Relaxed structures from a DFT study of Be on Ga's site next to Li on Ga's site in Ga2O3 (C2/m); on the Ga site with 4 O at a mean 1.84 Å and the Ga site with 6 O at a mean 2.00 Å

They can include metastable forms, forms that only their symmetry keeps from distorting, and reference structures, such as a clean host or a free molecule. Many lattices were held, and may come from another functional. Learned potentials proposed many of the starting structures, and made any amorphous part.

A supercell with the defect (1 Be, 66 Ga, 1 Li and 102 O atoms, charge -2, net moment 1 μB), relaxed in HSE06:
170
Lattice="-3.3507 -4.5598 -11.2842 -1.3888 -12.1593 5.641 -10.8679 6.0797 -5.6454" pbc="T T T"
Ga -13.532 1.515 -15.272
O -13.061 -4.569 -13.483
O -13.067 -1.525 -13.494
O -13.074 1.51 -13.5
Ga -10.177 -3.023 -12.939
Ga -10.185 0.036 -12.95
O -9.195 -1.493 -12.668
O -9.189 -4.542 -12.628
Ga -13.398 -6.087 -12.318
Ga -13.4 -3.046 -12.326
Ga -13.432 -0.004 -12.338
O -5.38 -4.554 -11.665
O -11.532 0.004 -11.659
O -11.514 -6.077 -11.614
O -11.522 -3.033 -11.65
O -13.557 -7.587 -10.905
O -7.44 -6.073 -10.927
O -13.559 -4.573 -10.906
O -7.439 -3.033 -10.929
O -13.576 -1.526 -10.921
Ga -11.677 -1.53 -10.258
Ga -11.681 -10.623 -10.245
Ga -5.56 -6.081 -10.233
Ga -11.685 -4.614 -10.159
Ga -5.555 -3.035 -10.237
Ga -11.692 1.517 -10.245
Ga -11.688 -7.559 -10.139
O -9.772 -7.595 -9.945
O -3.64 -6.087 -9.927
O -9.772 -4.559 -9.862
O -9.778 -1.527 -9.943
O -9.782 1.503 -9.906
Ga -8.785 -9.101 -9.61
Ga -8.768 -6.084 -9.574
Ga -8.763 -3.036 -9.589
Ga -8.791 -0.017 -9.608
O -12.014 -12.151 -9.089
O -12.026 -9.121 -9.071
O -5.854 -7.62 -9.095
O -5.86 -4.556 -9.09
O -12.028 -3.049 -9.084
O -5.852 -1.503 -9.091
O -12.024 -0.015 -9.084
O -12.03 3.043 -9.101
O -11.979 -6.079 -8.937
O -8.172 -6.158 -7.897
O -8.239 -2.976 -7.886
O -8.338 -12.139 -7.839
O -8.378 -9.096 -7.83
O -8.35 -0.007 -7.834
Ga -5.435 -10.64 -7.299
Ga -11.549 -9.031 -7.295
Ga -5.468 -7.603 -7.302
Be -11.622 -6.177 -7.319
Ga -5.496 -4.562 -7.283
Ga -11.602 -3.085 -7.317
Ga -5.423 -1.513 -7.305
Ga -11.554 -0.034 -7.311
Ga -11.574 3.027 -7.33
O -10.755 -4.748 -7.063
O -4.448 -12.163 -7.012
O -10.601 -10.599 -7.011
O -4.444 -9.123 -7.019
O -10.669 -7.465 -7.041
O -4.463 -6.085 -7.034
O -4.453 -3.048 -7.035
O -10.597 -1.575 -7.02
O -10.591 1.504 -7.018
O -10.589 4.547 -7.018
Li -8.52 -4.585 -6.755
Ga -8.673 -13.666 -6.684
Ga -8.688 -10.603 -6.676
Ga -8.744 -7.485 -6.719
Ga -2.553 -3.049 -6.695
Ga -8.646 -1.6 -6.698
Ga -8.669 1.499 -6.676
O -12.851 -6.103 -6.091
O -6.775 -13.672 -6.022
O -6.78 -10.646 -6.011
O -12.917 -9.132 -6.018
O -6.764 -7.639 -5.991
O -6.738 -1.476 -5.997
O -6.763 1.532 -6.008
O -6.683 -4.554 -5.903
O -8.838 -12.164 -5.27
O -8.847 -9.153 -5.269
O -2.717 -4.568 -5.281
O -2.695 -1.518 -5.293
O -8.822 0.032 -5.269
O -8.83 3.042 -5.276
O -8.804 -6.2 -5.238
O -8.799 -2.904 -5.226
Ga -13.043 -7.59 -4.668
Ga -6.942 -12.143 -4.605
Ga -6.956 -9.09 -4.611
Ga -6.971 -6.055 -4.634
Ga -6.96 -3.064 -4.617
Ga -6.931 -0.012 -4.595
Ga -6.936 3.041 -4.602
O -11.101 -4.553 -4.419
O -5.025 -15.201 -4.304
O -5.025 -12.154 -4.286
O -5.028 -9.121 -4.271
O -11.166 -7.624 -4.254
O -11.167 -1.515 -4.256
O -5.01 0.017 -4.267
O -11.151 1.507 -4.274
O -5.033 -6.087 -4.239
O -5.023 -3.02 -4.245
Ga -4.054 -13.68 -3.991
Ga -4.047 -10.635 -3.982
Ga -10.173 -9.138 -3.978
Ga -4.051 -7.599 -3.974
Ga -10.153 -6.102 -4.031
Ga -4.067 -4.556 -3.983
Ga -10.134 -3.027 -4
Ga -4.03 -1.51 -3.987
Ga -10.154 -0.009 -3.981
Ga -10.176 3.033 -3.983
O -7.269 -10.631 -3.438
O -7.261 -7.6 -3.424
O -7.309 -4.558 -3.405
O -7.245 -1.506 -3.411
O -7.264 1.526 -3.435
O -3.602 -13.703 -2.225
O -3.595 -10.62 -2.214
O -9.728 -9.134 -2.199
O -3.585 -7.601 -2.196
O -9.758 -6.082 -2.226
O -3.587 -4.555 -2.204
O -9.736 -3.043 -2.203
O -3.579 -1.504 -2.207
O -3.586 1.535 -2.207
Ga -6.809 -10.645 -1.664
Ga -6.82 -7.594 -1.663
Ga -6.828 -4.556 -1.651
Ga -6.818 -1.512 -1.637
O -5.803 -12.155 -1.384
O -5.837 -9.116 -1.356
O -11.958 -4.564 -1.396
O -5.832 -3.037 -1.362
O -5.833 -6.076 -1.349
Ga -3.856 -12.166 -1.08
Ga -10.062 -7.603 -1.061
Ga -10.041 -4.567 -1.053
Ga -3.937 -9.12 -1.04
Ga -3.925 -6.073 -1.045
Ga -3.926 -3.028 -1.046
Ga -3.923 0.01 -1.039
O -2.042 -9.12 -0.366
O -8.17 -7.596 -0.372
O -2.034 -6.088 -0.364
O -8.175 -4.574 -0.363
O -2.038 -3.046 -0.376
O -4.073 -10.638 0.354
O -4.086 -7.601 0.376
O -10.226 -6.082 0.358
O -4.087 -4.563 0.373
Ga -2.166 -10.672 0.979
Ga -2.194 -4.569 1.04
Ga -2.198 -7.608 1.056
O -6.407 -9.11 1.37
O -6.417 -6.069 1.372
Ga -5.409 -10.628 1.654
Ga -5.432 -7.585 1.67
O -2.507 -12.156 2.173
O -2.514 -9.148 2.187
O -2.549 -6.085 2.211
Ga -2.08 -12.166 3.956
Ga -2.082 -9.126 3.965
